| crystal | space group | system | method | remark | index of refraction (n) | birefringence | measured |
|---|---|---|---|---|---|---|---|
| beta-gallium(III) oxide | #12 | using the r²SCAN-relaxed structure | r²SCAN with independent particles and G0W0's gap, at 589 nm | - | 1.84 | 0.0227 | refractive index = 1.93 |
| hexagonal perovskite Ba<sub>5</sub>Ta<sub>4</sub>O<sub>15</sub> | - | - | PBE0 | of the electrons alone, at long wavelengths | 2.04 | 0.102 | - |